harmonic transition-state theory on optB88-vdW//rev-vdW-DF2 run on scission of surface-bound SiH(CH3)2 into surface-bound SiHCH3 and CH3 on Ru(0001) (remark: the same calculation in rev-vdW-DF2 missed its lab check on barriers) finished: log10 of the forward rate constant in s⁻¹ (200 °C) = 8.3, log10 of the forward rate constant in s⁻¹ (300 °C) = 9.1, log10 of the forward rate constant in s⁻¹ (400 °C) = 9.6
harmonic transition-state theory on r2SCAN+rVV10//rev-vdW-DF2 run on the reaction MoO2Br2* + H* → MoO2Br* + HBr* on Mo(110) precovered with 10.7 H per nm², 1.12 nm² cell (remark: the same calculation in rev-vdW-DF2 missed its lab check on clean surfaces' barriers; it may split as it lands; only an estimate, as no saddle converged; may be too fast, as any rise to the separated fragments isn't counted) finished: log10 of the forward rate constant in s⁻¹ (200 °C, per site at unit coverages) = -16.7, log10 of the forward rate constant in s⁻¹ (300 °C, per site at unit coverages) = -11.0, log10 of the forward rate constant in s⁻¹ (400 °C, per site at unit coverages) = -7.1